Computed values

## fluorosilicate glass (SiOF) with 7% F (modelled as Si36F8O68), reaction Si-F + H2 → Si-H + HF of one molecule with one Si-F bond, at one 1.58 Å bond picked as typical, with the attacked Si bonded to F at 1.58, O at 1.61, O at 1.61 and O at 1.61 Å, and the leaving F to 1 Si
r²SCAN+rVV10 results
remark: this method missed its lab check on reaction energies; the glass is a bond-switching model
ΔEr (free gas + empty glass → reacted glass + free gaseous byproduct, < 0 if favorable): 1.46 eV

## amorphous SiO₂ surface bearing 1.4 free OH groups per square nanometer, etch step (*O)3SiF + HF(g) + H2O(g) → (*O)2SiF2 + *OH + H2O(g) (HF breaking the Si-O back bond, with H2O as the proton's relay), site: Si, initial bonds: F 1.58 Å, O 1.62 Å, O 1.64 Å, O 1.66 Å, bond broken: 1.66 Å, cell area: 1.45 nm²
RPBE//r²SCAN+rVV10 results
remark: not checked against measurements; one patch of a glass that a learned potential made; one site of one small amorphous model; the surface is metastable, as it has a lower form
ΔE on going from isolated reactants to isolated products at the preferred site among those tested: -1.38 eV
energy of the adsorbed products relative to the separated reactants: -1.36 eV

## W(110) with a (2×1) overlayer of 0.5 ML O in threefold hollow sites, reaction Hf(NMe2)4 → Hf(NMe2)3* + NMe2* (Hf(NMe2)4 = tetrakis(dimethylamido)hafnium), simulation cell cross-section 1.13 nm²
r²SCAN+rVV10 results
remark: not checked against measurements
ΔEr for forming the adsorbed products from the non-interacting reactants: -3.28 eV

## bare ruthenium(0001), reaction Ru(chd)(CO)3 → C9H7O3Ru* + H* (by C-H scission; Ru(chd)(CO)3 = tricarbonyl(1,3-cyclohexadiene)ruthenium) at a full inhibitor layer of trimethoxy(propyl)silane (bound by Si(nPr)(OMe)3 → SiC6H15O3* + ½ H2; 1.9 per nm²), simulation cell cross-section 1.57 nm²
rev-vdW-DF2//r²SCAN+rVV10 results
remark: not checked against measurements; no path to this product was searched; the inhibitors move aside, over an unknown barrier
ΔEr for forming the adsorbed products from the non-interacting reactants: -0.91 eV

## the reaction acac* + H2O* → Hacac* + OH* on Ir(111), Hacac: acetylacetone (enol), acac: acetylacetonate
r²SCAN+rVV10//rev-vdW-DF2 results
remark: not checked against measurements
energy of reaction with all species adsorbed separately: 0.30 eV

## CH₃OH* → CH₃* + OH* on Ni(111)
optB88-vdW//rev-vdW-DF2 results
remark: not checked against measurements
energy of reaction with all species adsorbed separately: -0.60 eV

## the reaction CH2NH2* → CH2NH* + H* on Si-terminated NbSi2(10-12)
optB88-vdW//rev-vdW-DF2 results
remark: not checked against measurements
energy of reaction with all species adsorbed separately: -0.05 eV

## reaction H2O* + O* → 2 OH* on Sc/Si-terminated ScSi(010) (axes c < a < b)
RPBE//rev-vdW-DF2 results
remark: not checked against measurements; the program warned about an electronic state
energy of reaction with all species adsorbed separately: -1.15 eV

## reaction Mo((CH3)3CN)* → Mo* + (CH3)3CN* on Mo(110) precovered with 10.7 O per nm², cell cross-section 1.12 nm^2
RPBE//rev-vdW-DF2 results
remark: this method puts whole depositions too far uphill; the layer rearranges into a higher form than its reference, and a lower one may exist; the layer has a lower arrangement that the search missed
energy of reaction with all species adsorbed separately: -0.51 eV

## reaction SiN(CH3)2* + H* → HN(CH3)2* + Si* on Si-terminated C49-TiSi2(021) (axes a < c < b)
optB88-vdW//rev-vdW-DF2 results
remark: not checked against measurements
energy of reaction with all species adsorbed separately: 0.35 eV

## bare Cu(111), reaction benzaldehyde → C7H5O* + H* (by C-H scission), 0.88 nm² cell
RPBE//r²SCAN+rVV10 results
remark: not checked against measurements
ΔEr for forming the adsorbed products from the non-interacting reactants: 1.40 eV

## SiF(a) → F(a) + Si(a) dissociation step on the Rh(211) facet
rev-vdW-DF2 results
remark: not checked against measurements
energy of reaction with all species adsorbed separately: 1.01 eV

## surface reaction CH₃N(CH)CH₂_ads → CH₃NCH_ads + CH₂_ads at the Al/Ir-terminated (110) surface of IrAl
rev-vdW-DF2 results
remark: not checked against measurements
energy of reaction with all species adsorbed separately: 0.32 eV

## clean GaN(0001) with N adatoms, reaction 2 N (adatoms) → N2(g) (desorption of a group V dimer) at two adatoms in neighbouring hollows (bare N and bare N), not counting the cost of moving one adatom there from the 2×2 pattern, 1.05 nm² cell
rev-vdW-DF2//r²SCAN+rVV10 results
remark: not checked against measurements
ΔE_rxn (separated products): -0.34 eV

## amorphous HfO₂ with 6.7×10¹⁴ OH/cm², reaction Hhfac → hfac* + H* (by O-H scission; Hhfac = hexafluoroacetylacetone (enol)), simulation cell cross-section 1.19 nm²
ωB97M-V//r²SCAN+rVV10 results
remark: not checked against measurements; one patch of a glass that a learned potential made
ΔEr for forming the adsorbed products from the non-interacting reactants: -1.82 eV

## H-covered Ge(001)-(2×1) with one As atom as the other half of the first atom's dimer, reaction H* + H* → H2(g) (recombinative desorption) at neighbouring atoms of two dimers in one row (Ge-H and Ge-H), no H on As, 2.56 nm² surface cell
r²SCAN+rVV10 results
remark: not checked against measurements
ΔE_rxn (separated products): 1.55 eV
reaction energy to the adsorbed products, before desorption: 1.48 eV
energy of desorption of the gaseous product: 0.07 eV

## amorphous TiO₂ with 4.1×10¹⁴ OH/cm², reaction O-H* + HfCp(OMe)3 → O-Hf(OMe)3* + CpH (HfCp(OMe)3 = (cyclopentadienyl)trimethoxohafnium), simulation cell cross-section 1.46 nm²
HSE06-D3(BJ)//r²SCAN+rVV10 results
remark: not checked against measurements; one patch of a glass that a learned potential made
ΔEr for forming the adsorbed products from the non-interacting reactants: -1.73 eV
overall energy change of reaction from isolated reactants to isolated products: -1.36 eV
energy required to desorb the gaseous product: 0.38 eV

## organosilicate glass (SiCOH) with one methyl group to three Si (modelled as Si30C10O55H30), reaction Si-CH3 + H2 → Si-H + CH4 of one molecule with one Si-CH3 bond, mean over 3 typical bonds
PBE0-D3(BJ) on r²SCAN+rVV10 geometries results
remark: the same calculation in r2SCAN+rVV10 missed its lab check on reaction energies; the glass is a bond-switching model
ΔEr (free gas + empty glass → reacted glass + free gaseous byproduct, < 0 if favorable): -0.02 eV

## Langmuir–Hinshelwood reaction between MoO₂(NH₂)Cl* and H* giving MoO₂(NH₂)* and HCl* on Mo/N-terminated beta-Mo₂N(001)
rev-vdW-DF2 results
remark: this method puts whole depositions too far uphill
energy of reaction with all species adsorbed separately: 2.45 eV

## Si₂H₆(a) → SiH₃SiH₂(a) + H(a) on NiSi(111)-Ni/Si
optB88-vdW//rev-vdW-DF2 results
remark: not checked against measurements
energy of reaction with all species adsorbed separately: -1.45 eV

## Rh(C₂H₅)(CO)₂(a) → Rh(C₂H₄)(CO)₂(a) + H(a) on RhAl(110)-Al/Rh
r²SCAN+rVV10//rev-vdW-DF2 results
remark: this method puts whole depositions too far uphill
energy of reaction with all species adsorbed separately: -0.67 eV

## H/Si(001)-(2×1), H-covered everywhere but the reaction site, reaction I* + H* → HI(g) (recombinative desorption) at neighbouring atoms of two dimers in one row (Ge-I and Ge-H), periodic surface cell, 2.36 nm²
r²SCAN+rVV10 results
remark: not checked against measurements
ΔE_rxn (separated products): 2.71 eV

## the reaction C2H2* → CHC* + H* on N-terminated ε-TaN(10-11)
optB88-vdW//rev-vdW-DF2 results
remark: not checked against measurements
energy of reaction with all species adsorbed separately: 0.06 eV

## reaction Ti(N(CH3)2)(NH3)(Cp)* → Ti(HN(CH3)2)(NH2)(Cp)* on N/Ti-terminated TiN(100)
r²SCAN+rVV10//rev-vdW-DF2 results
remark: this method puts whole depositions too far uphill
energy of reaction with all species adsorbed separately: 0.00 eV

## amorphous InGaZnO4 with 6.9 OH per nm², reaction O-H* + O-Zr(C5H5)(NMe2)2* → (O)2Zr(C5H5)(NMe2)* + HNMe2 (later ligand exchange; following O-H* + ZrCp(NMe2)3 → O-Zr(C5H5)(NMe2)2* + HNMe2; the grafted Zr is bonded to two O of the surface), 1.16 nm² cell
RPBE//r²SCAN+rVV10 results
remark: not checked against measurements; may be largely strain; one patch of a glass that a learned potential made
ΔE_rxn (separated products): 0.61 eV
reaction energy to the adsorbed products, before desorption: 0.76 eV
energy of desorption of the gaseous product: -0.15 eV

## hydrogen-terminated Si(001)-2×1 surface, reaction H* + H* → H2(g) (recombinative desorption) at facing atoms of two dimer rows (Si-H and Si-H), periodic surface cell, 2.36 nm²
rev-vdW-DF2//r²SCAN+rVV10 results
remark: not checked against measurements
ΔE_rxn (separated products): 2.30 eV
reaction energy to the adsorbed products, before desorption: 2.24 eV
energy of desorption of the gaseous product: 0.06 eV

## transfer of one H atom from adsorbed cyclo[CH₂CH₂CH₂CH₂CH] to the surface, giving cyclo[CH₂CH₂CH₂CHCH]*, on the aluminum-terminated (100) facet of RuAl
RPBE//rev-vdW-DF2 results
remark: not checked against measurements
energy of reaction with all species adsorbed separately: 0.40 eV

## amorphous Al2O3 with 7.2 OH per nm², reaction O-H* + RuCpEt(CO)2 → O-Ru(C5H5)(CO)2* + C2H6 (RuCpEt(CO)2 = dicarbonyl(cyclopentadienyl)(ethyl)ruthenium), 1.11 nm² cell
r²SCAN+rVV10 results
remark: not checked against measurements; one patch of a glass that a learned potential made; the slab has a lower form
ΔEr for forming the adsorbed products from the non-interacting reactants: -1.00 eV
overall energy change of reaction from isolated reactants to isolated products: -0.82 eV
energy required to desorb the gaseous product: 0.18 eV

## amorphous Si₃₆N₂₂C₂₈H₅₄ (SiCN:H, [H] = 39 at.%), reaction Si-C + NH3 → Si-NH2 + H-C of one molecule with one Si-C bond, 1.92 Å bond selected for a low-energy activated complex, first shell of 2 N and 2 C for the attacked Si, 1 H and 3 Si for the leaving C, Si–C–neighbor angles 93°, 102°, 146°
rev-vdW-DF2 on r²SCAN+rVV10 geometries results
remark: the same calculation in r2SCAN+rVV10 missed its lab check on reaction energies; the glass is a bond-switching model
ΔEr with respect to the isolated gas molecule and the empty glass host (exothermic if < 0): -0.35 eV

## model native oxide of W: a-WO₃, 4.1 OH nm⁻², reaction [C2H5O]* + MoO2Cl2 → Cl* + [C2H5O]MoO2Cl at a full inhibitor layer of ethanol (bound by EtOH + OH* → C2H5O* + H2O; 3.4 per nm²), less one molecule per cell,, simulation cell cross-section 1.46 nm²
HSE06-D3(BJ)//r²SCAN+rVV10 results
remark: not checked against measurements; one patch of a glass that a learned potential made
ΔEr for forming the adsorbed products from the non-interacting reactants: -0.64 eV
overall energy change of reaction from isolated reactants to isolated products: 0.31 eV

## non-crystalline AlN, reaction Al-N + H2O → Al-OH + H-N of one molecule with one Al-N bond, 2-bond average, typical sites
rev-vdW-DF2 on r²SCAN+rVV10 geometries results
remark: the same calculation in r2SCAN+rVV10 missed its lab check on reaction energies; a learned potential made the glass; the search is unsure in glasses with a metal; many such bonds gave no path; at some sites the attacked bond doesn't fully break
ΔEr with respect to the isolated gas molecule and the empty glass host (exothermic if < 0): 1.15 eV

## reaction Ru(acac)2(CO)2* → Ru(acac)(CO)2* + acac* on Ru/Si-terminated CsCl-type RuSi(110), acac: acetylacetonate
rev-vdW-DF2 results
remark: this method puts whole depositions too far uphill
energy of reaction with all species adsorbed separately: -1.67 eV